Computed values

Within optB88-vdW, a (10-10)-oriented surface of hexagonal Mg3Pd2Ag3 [P-62m, no. 189] (18.8 Å thick film) is found to have a theoretical band-gap energy of 0.00 eV.
Within HSE06+D3(BJ), La substituting for Y (site 2 of 2) in YHBrI [P-6m2] (1 in 8) is found to have a theoretical maximum gap around the Fermi energy of 3.951 eV and a theoretical electronic gap between occupied and empty levels of 3.951 eV.
P substituting for S in CsYbS2 [P63/mmc] (1 in 16) was studied in r2SCAN, where its lattice parameter a equals 4.071 Å, its unit cell dimension c equals 15.98 Å, its ⟨dNN⟩ (dopant site, 3-fold coordination) equals 2.770 Å and its ΔV_atom/V_atom equals 0.572 %.
A two-dimensional crystal of monoclinic Sn2TeSe6 [C2/m, no. 12] (thickness of 2 layers) was studied in vdW-DF-C09, where its ionization potential (IP) equals 5.66 eV.
A neutral vacancy on the tellurium sublattice in tetragonal Cu3SiTe4 [I-42m, no. 121] (32 atoms/cell) was studied in PBEsol, where its density of states within about 0.4 eV of the Fermi energy equals 0.401 states/eV per atom.
A copper-on-zinc substitution in monoclinic LaZnC [C2/m, no. 12] (sublattice concentration 1/8) was studied in HSEsol, where its density of states within about 0.4 eV of the Fermi energy equals 0.573 states/eV per atom.
Within r2SCAN, a tantalum-on-vanadium substitution in tetragonal Ti2VFe [P4/mmm, no. 123] (sublattice concentration 1/8) is found to have a density of states within about 0.4 eV of the Fermi energy of 0.926 states/eV per atom.
Within r2SCAN, a (110)-oriented surface of Heusler ScNi2Al (4.2 Å thick film) is found to have a theoretical band-gap energy of 0.00 eV.
triclinic ordered Sc2Si1.5Ge0.5O7 [P1, no. 1] was studied in r2SCAN, where its volume equals 11.7 Å^3/atom.
An antimony-on-sulfur substitution (site 3 of 3) in orthorhombic ordered W0.5Mo0.5S1.5Se0.5 [Pmc21, no. 26] (sublattice concentration 1/12) was studied in r2SCAN-L (remark: doubtful: it includes the strain energy of another functional's geometry), where its substitution energy equals 2.45 eV.
A neutral In vacancy in InAl2NP2 [Imm2] (30-atom cell) was studied in r2SCAN+D3(BJ), where its total spin magnetic moment of the cell equals 1 Bohr magnetons and its largest local spin magnetic moment μ_spin equals 0.314 Bohr magnetons.
Within MS0, WTiMo2S8 [Pmm2] is found to have a density of states within about 0.4 eV of the Fermi energy of 0.263 states/eV per atom.
Within HSE06, the (010) surface of SrAg2GaSn [Imm2] (9.0 Å film) is found to have a work function φ of 3.57 eV.
monoclinic Y2TiMnGa2B [Cm, no. 8] was studied in MACE-MPA-0 (machine-learned potential), where its compression modulus equals 59 GPa.
Within r2SCAN, an iron-on-indium substitution (site 1 of 2) in trigonal InBP2 [P3m1, no. 156] (sublattice concentration 1/8) is found to have a lattice parameter a of 3.532 Å, a ⟨dNN⟩ (dopant site, 4-fold coordination) of 2.094 Å and a ΔV_atom/V_atom of -5.823 %.
Within LDA, a (100)-oriented surface of tetragonal NpRu2Si2 [I4/mmm, no. 139] (6.2 Å thick film) (remark: doubtful: the result may have an error that comes from the set-up or the analysis) is found to have a largest local spin magnetic moment μ_spin of 3.513 Bohr magnetons.